* BaSe₃ in P4̄2₁m, +3% uniaxial strain along [100], other dimensions held: DFT-PBEsol lowest optical-branch frequency at the BZ center (negative for an imaginary mode) 53.83 cm^-1
* SnGe3S4 in Pm: optB88-vdW lowest optical-branch frequency at the BZ center (negative for an imaginary mode) 32.65 cm^-1
* CaZnO2 in P3m1: MACE-MPA-0 (machine-learned potential) lowest optical-branch frequency at the BZ center (negative for an imaginary mode) 104.9 cm^-1
* BaSrTi2O6 in P4mm, +2.4% uniaxial strain along [100]: rigid-ion Morse (force field) lowest optical-branch frequency at the BZ center (negative for an imaginary mode) 113.9 cm^-1
* GeSb2S2Te2, sheet, +1.6% biaxial strain in its plane: DFT (LDA) lowest optical-branch frequency at the BZ center (negative for an imaginary mode) 41.30 cm^-1
* hexagonal close-packed Al: DFT-PBE lowest optical-branch frequency at the BZ center (negative for an imaginary mode) 140.4 cm^-1
* EuGe2-type BaSi₂: WC lowest optical-branch frequency at the BZ center (negative for an imaginary mode) 143.6 cm^-1
* HgZnSSe in P3m1: PBE+D3(BJ) lowest optical-branch frequency at the BZ center (negative for an imaginary mode) 28.10 cm^-1
* CrAlHfN3 in I4mm: MACE-MPA-0 (machine-learned potential) lowest optical-branch frequency at the BZ center (negative for an imaginary mode) 121.8 cm^-1
* W2Mo in P-3m1, +1.5% biaxial strain in the (0001) plane: DFT-PBE lowest optical-branch frequency at the BZ center (negative for an imaginary mode) 149.6 cm^-1
* HfO₂ in P4₂/nmc, -1% biaxial strain in the (110) plane: CHGNet 0.3.0+D3(BJ) (machine-learned potential) lowest optical-branch frequency at the BZ center (negative for an imaginary mode) -98.11 cm^-1
* Hg₂PBr in P3m1: PET-OMAD-S (machine-learned potential) lowest optical-branch frequency at the BZ center (negative for an imaginary mode) 39.80 cm^-1
* GaAlNAs in P3m1: DFT (r2SCAN) lowest optical-branch frequency at the BZ center (negative for an imaginary mode) 91.14 cm^-1
* GaGeSiO₆ in P2: MACE-MPA-0 (machine-learned potential) lowest optical-branch frequency at the BZ center (negative for an imaginary mode) -62.76 cm^-1
* Ga2TeSe in P3m1, +1.6% biaxial strain in the (0001) plane: PBE+D3(BJ) lowest optical-branch frequency at the BZ center (negative for an imaginary mode) 21.74 cm^-1
* BiGaSeTe2 in R3m: PET-OMat-S+D3(BJ) (machine-learned potential) lowest optical-branch frequency at the BZ center (negative for an imaginary mode) 27.14 cm^-1
* Li₃Bi in P6₃/mmc, -2.4% uniaxial strain along [0001], other dimensions held: DFT-PBE lowest optical-branch frequency at the BZ center (negative for an imaginary mode) 37.07 cm^-1
* B2NP in P-6m2: rev-vdW-DF2 lowest optical-branch frequency at the BZ center (negative for an imaginary mode) -223.3 cm^-1
* InAl2As3 in P3m1, +2.4% uniaxial strain along [0001]: PBE+D3(BJ) lowest optical-branch frequency at the BZ center (negative for an imaginary mode) 45.90 cm^-1
* SrZn₂Ga₂ in P4/nmm: SevenNet-l3i5 (machine-learned potential) lowest optical-branch frequency at the BZ center (negative for an imaginary mode) 29.81 cm^-1
* CeLiBi in F4̄3m: PET-OMat-S (machine-learned potential) lowest optical-branch frequency at the BZ center (negative for an imaginary mode) 106.8 cm^-1
* MgAl3 in Cmmm, +3% biaxial strain in the (001) plane, other dimensions held: MACE-MPA-0 (machine-learned potential) lowest optical-branch frequency at the BZ center (negative for an imaginary mode) 73.27 cm^-1
* hexagonal Na₃Bi in P6₃/mmc: SevenNet-l3i5 (machine-learned potential) lowest optical-branch frequency at the BZ center (negative for an imaginary mode) 29.39 cm^-1
* AuCuPdSn in P3m1: SevenNet-l3i5 (machine-learned potential) lowest optical-branch frequency at the BZ center (negative for an imaginary mode) 70.48 cm^-1